CdAs₂ (I4₁22, No. 98) by r²SCAN → a 8.051 angstrom, unit cell dimension c 4.712 angstrom, density 5.704 g/cm3, avg. NN distance rNN 2.537 angstrom, mean separation ⟨d⟩ between arsenic and its 4 closest neighbors 2.584 angstrom [experiment: a = 7.954, c = 4.678 Å (tetragonal, 300 K), density = 5.8 g/cm³ (tetragonal)]
TiMoTe₄ (P6̄m2, No. 187), substitutional Sb impurity at the Mo site, substituted fraction x = 1/4 by rev-vdW-DF2 → a 3.729 angstrom, unit cell dimension c 13.54 angstrom, mean dopant-site bond length (CN = 6) 2.965 angstrom, relative variation of the volume per atom 4.211 %
Ga2TeSe (P-3m1) by PBE+D3(BJ) → a 3.931 angstrom, unit cell dimension c 16.25 angstrom, density 5.285 g/cm3, avg. NN distance rNN 2.512 angstrom, avg. interlayer spacing 8.124 angstrom
galena (PbS) (Fm3̄m, No. 225), substitutional Al impurity at the Pb site, substituted fraction x = 1/16 by PBEsol → a 5.889 angstrom, mean dopant-site bond length (CN = 6) 2.737 angstrom, relative variation of the volume per atom -0.674 %
TaMoSSe₃ (P3m1, No. 156), substitutional P impurity at the Se site (site 2 of 3), P doping level: 16.7% by r²SCAN+D3(BJ) → a 3.344 angstrom, unit cell dimension c 12.62 angstrom, mean dopant-site bond length (CN = 3) 2.442 angstrom, relative variation of the volume per atom -1.245 %
SnPN3 (Amm2) by PBE → a 3.028 angstrom, cell length b 5.506 angstrom, unit cell dimension c 8.463 angstrom, density 4.513 g/cm3, avg. NN distance rNN 1.735 angstrom, mean separation ⟨d⟩ between tin and its 5 closest neighbors 2.089 angstrom
AlN, substitutional C impurity at the N site, C doping level: 6.25% by PBEsol → a 3.137 angstrom, unit cell dimension c 4.965 angstrom, mean dopant-site bond length (CN = 4) 1.960 angstrom, relative variation of the volume per atom 1.089 %
WO₃ (Cmcm, No. 63), substitutional Ta impurity at the W site, substituted fraction x = 1/8 by PBE → a 5.507 angstrom, cell length b 5.524 angstrom, unit cell dimension c 7.601 angstrom, mean dopant-site bond length (CN = 6) 1.992 angstrom, relative variation of the volume per atom 0.530 %
TaNbCN (P3m1, No. 156), substitutional Se impurity at the N site, Se doping level: 25% by r²SCAN → a 3.067 angstrom, unit cell dimension c 5.923 angstrom, mean dopant-site bond length (CN = 6) 2.444 angstrom, relative variation of the volume per atom 8.024 %
SnGeTe₂ (Cm, No. 8) by PBEsol → a 7.498 angstrom, cell length b 4.294 angstrom, unit cell dimension c 7.463 angstrom, density 6.543 g/cm3, avg. NN distance rNN 2.915 angstrom, lattice angle β of the conventional cell 109.4 degrees
wurtzite CdTe (P6₃mc, No. 186), substitutional Ga impurity at the Cd site, Ga doping level: 25% by r²SCAN → a 4.680 angstrom, unit cell dimension c 7.309 angstrom, mean dopant-site bond length (CN = 4) 2.760 angstrom, relative variation of the volume per atom -1.796 %
GaAl₃O₆ (Pm, No. 6) by PBEsol → a 5.294 angstrom, cell length b 3.056 angstrom, unit cell dimension c 6.102 angstrom